First-principles data

- Ru (P63/mmc), Si–Si solute pair (both atoms on Ru lattice sites), 96-site supercell, 5.02 Å apart, on lattice sites 5.06 Å apart, sharing 1 host neighbour: PBEsol on rescaled r2SCAN geometries (remark: the same calculation in r2SCAN missed its lab check on indium's pairs in Cu and Ag; the interaction reaches far, so further shells and periodic images may matter) E_bind (> 0 attractive, < 0 repulsive) 0.088 eV
- Mo (Im-3m), Ni_Mo-C_i pair, 108-site supercell, 1.96 Å apart, sharing 4 host neighbours, C beside 4 Mo: r2SCAN (remark: not checked against measurements; the interaction reaches far, so further shells and periodic images may matter) E_bind (> 0 attractive, < 0 repulsive) 0.085 eV